Formula; Symmetry; System; Theory; Remark; Magnetic moment per atom [μB/atom]
NbCr2Se5S; Cm; -; hybrid DFT (HSE06); -; 0.61
intermetallic MnSnNi₆; No. 123; -; WC; -; 0.60
manganese titanium fluoride (MnTiF₆); No. 2; -; BLYP; -; 0.00
Ti₃VSe₃Te₅; No. 156; -; r2SCAN+rVV10; -; 0.08
iron nickel silicide (Fe₂Ni₉Si); No. 123; -; mBEEF; -; 0.95
UAu2; Cmmm; -; DFT (LDA); -; 0.00
Ba2FeTaO6; Fm-3m; P4/mmm order with 100% unlike pairs; hybrid DFT (HSE06); not the ground state; 0.50
intermetallic Co₄PtFe; No. 25; -; optB88-vdW; -; 1.57
intermetallic Fe₅Sn; No. 123; -; DFT (LDA); -; 2.00
intermetallic MnPt₇; No. 166; -; DFT (r2SCAN); -; 0.00
Ba2MnGa2O6; R-3m; at 5 GPa; DFT (PBEsol); -; 0.27
barium silver manganese sulfide (BaAg₂MnS₄); No. 23; [001], [100] shear strain component = +2.25%; OFR2; -; 0.39
intermetallic MnPd₂; No. 62; -; DFT (PBEsol); -; 0.00
intermetallic CrCu₂Pd; No. 225; -; DFT (r2SCAN); not the ground state; 1.10
intermetallic Co₂PtCu₈; No. 12; -; DFT (r2SCAN); -; 0.35
cesium chromium telluride (CsCrTe₂); No. 160; -; DFT (PBEsol); -; 0.75